First-principles data

compound	space group	method	result	experiment
rhombohedral Hf2NbMoC4	R3m	PBE	formation enthalpy -0.65 eV/atom	-
tetragonal niobium nitride	I4_1md	r2SCAN	shear modulus (VRH average) 245.1 GPa; Hill-averaged Young's modulus 589.9 GPa; single-crystal elastic constant C11 727.0 GPa; single-crystal elastic constant C12 150.6 GPa; single-crystal elastic constant C13 146.8 GPa	NbN (phase not stated): shear modulus 156 GPa (isotropic average); NbN (ε, hexagonal, P63/mmc): Young's modulus 480 GPa